Simulation summary

- orthorhombic HfZr3CN3 [Pmmm], neutral N-on-C antisite (NC), 32 atoms/cell: r2SCAN+SOC density of states within about 0.4 eV of the Fermi level 0.293 states/eV per atom
- trigonal TaCrMoC3 [P3m1], vanadium-for-Ta substitution, 25% V doping, +1% biaxial strain in the (0001) plane: optB88-vdW density of states within about 0.4 eV of the Fermi level 0.534 states/eV per atom, spin polarisation near the Fermi level 11.08 %, net spin moment of the cell 5.993 μB, largest spin moment on one atom 1.797 μB
- orthorhombic Mg14HfSn [Amm2], neutral vacant Mg site (VMg) (site 5 of 7), 32 atoms/cell: LDA density of states within about 0.4 eV of the Fermi level 0.492 states/eV per atom
- trigonal Hf2ZrBC2 [P3m1]: GGA-PBE density of states within about 0.4 eV of the Fermi level 0.254 states/eV per atom
- trigonal TiSSe [P3m1], Bi-for-Se substitution (BiSe) (site 3 of 3), on 1 of 12 sublattice sites: optB88-vdW density of states within about 0.4 eV of the Fermi level 0.360 states/eV per atom
- CuHf2Sb3 [P-4m2]: GGA-PBE density of states within about 0.4 eV of the Fermi level 0.533 states/eV per atom
- cubic ordered Mg0.25Cd0.75O [Pm-3m]: GGA-PBE density of states within about 0.4 eV of the Fermi level 0.025 states/eV per atom
- monoclinic Al4Ga2As3I3 [Cm]: PBEsol+D3(BJ) density of states within about 0.4 eV of the Fermi level 0.248 states/eV per atom
- PtRu3Ni2Si3 [Amm2]: GGA-PBEsol density of states within about 0.4 eV of the Fermi level 0.671 states/eV per atom
- tetragonal Ni [I4/mmm], +1.5% biaxial strain in the (001) plane: optB88-vdW density of states within about 0.4 eV of the Fermi level 1.581 states/eV per atom, spin polarisation near the Fermi level -66.04 %, largest spin moment on one atom 0.614 μB; vs lab value: unstrained Ni (fcc, Fm-3m): ordered moment 0.6 μB (for Ni, 0 K, neutron diffraction)
- rhombohedral ordered Sn0.125Si0.375Ge0.5 [R3m], As-for-Ge substitution (AsGe) (site 2 of 4), x_As = 6.25%: r²SCAN (remark: doubtful) density of states within about 0.4 eV of the Fermi level 0.118 states/eV per atom
- Ta3AlC2 MAX phase, Zr-for-Ta substitution (ZrTa) (3-fold site), x_Zr = 16.7%: GGA-PBEsol density of states within about 0.4 eV of the Fermi level 0.298 states/eV per atom
- MgTiCo6C2 [P4/mmm], neutral Ti-on-Co antisite (site 1 of 3), 40-atom cell: r²SCAN density of states within about 0.4 eV of the Fermi level 0.683 states/eV per atom
- Zr6CoGa2 [P-62m]: GGA-PBEsol density of states within about 0.4 eV of the Fermi level 1.036 states/eV per atom
- rhombohedral KAg3H2N2 [R3m]: GGA-PBE (remark: doubtful) density of states within about 0.4 eV of the Fermi level 0.250 states/eV per atom
- TaNbVN3 [P3m1], neutral Ta vacancy, 24-atom cell: optB88-vdW density of states within about 0.4 eV of the Fermi level 0.302 states/eV per atom, net spin moment of the cell 0.001 μB, largest spin moment on one atom 0.000 μB
- trigonal GaAs [P-3m1], Zn-for-Ga substitution (ZnGa), on 1 of 18 sublattice sites: GGA-PBE density of states within about 0.4 eV of the Fermi level 0.474 states/eV per atom
- Al3InSb2Bi2 [Fmm2]: PBE+D3(BJ) density of states within about 0.4 eV of the Fermi level 0.243 states/eV per atom
- tetragonal CoNiAl2 [P4/mmm], Ga-for-Co substitution (GaCo), on 1 of 8 sublattice sites: GGA-PBEsol density of states within about 0.4 eV of the Fermi level 0.488 states/eV per atom, spin polarisation near the Fermi level -1.76 %, net spin moment of the cell 2.151 μB, largest spin moment on one atom 0.454 μB
- Nb [Im-3m], Sn substituting for Nb, 1 in 32: GGA-PBE density of states within about 0.4 eV of the Fermi level 1.246 states/eV per atom
- trigonal MgCu3S2Se2 [P3m1], Bi-for-Mg substitution (BiMg), on 1 of 4 sublattice sites: r2SCAN+SOC density of states within about 0.4 eV of the Fermi level 0.579 states/eV per atom
- Li2CdPd [Fm-3m], neutral Pd-on-Cd antisite, 32-atom cell: GGA-PBEsol density of states within about 0.4 eV of the Fermi level 0.306 states/eV per atom
- rhombohedral Ti2RuNiSi2 [R-3m], neutral Ni self-interstitial (Ni_i), 24 atoms/cell: LDA density of states within about 0.4 eV of the Fermi level 0.650 states/eV per atom
- WReS2TeSe [Pm]: GGA-PBE density of states within about 0.4 eV of the Fermi level 0.405 states/eV per atom
- hexagonal ZrN [P63/mmc], C-for-N substitution (CN), x_C = 5.56%: GGA-PBEsol density of states within about 0.4 eV of the Fermi level 0.267 states/eV per atom
- tetragonal HfTaC2 [P4/mmm], F-for-C substitution (FC) (next to 2 Hf and 4 Ta), on 1 of 16 sublattice sites: AM05 density of states within about 0.4 eV of the Fermi level 0.285 states/eV per atom
- HfMo2 [Fd-3m], neutral C interstitial, 24-atom cell: r²SCAN density of states within about 0.4 eV of the Fermi level 0.551 states/eV per atom
- tetragonal Ni3IrGe2Si2 [I4mm], neutral Ni-on-Ir antisite (NiIr), 32 atoms/cell: GGA-PBE density of states within about 0.4 eV of the Fermi level 0.234 states/eV per atom
- cubic RbBiO3 [Pm-3m]: LDA density of states within about 0.4 eV of the Fermi level 0.355 states/eV per atom, shear modulus (Hill average) 73.86 GPa, Young's modulus (Hill average) 175.9 GPa, elastic constant C11 238.2 GPa, elastic constant C12 22.97 GPa, elastic constant C44 57.17 GPa
- TiIrO4 [P-421m], neutral Ti vacancy, 24-atom cell: GGA-PBEsol density of states within about 0.4 eV of the Fermi level 0.551 states/eV per atom
- Ir3SnO8 [P2/m]: GGA-PBE density of states within about 0.4 eV of the Fermi level 0.414 states/eV per atom
- orthorhombic Ti2NbCo8Al [Pmm2]: GGA-PBE density of states within about 0.4 eV of the Fermi level 1.358 states/eV per atom, spin polarisation near the Fermi level -9.96 %, largest spin moment on one atom 0.269 μB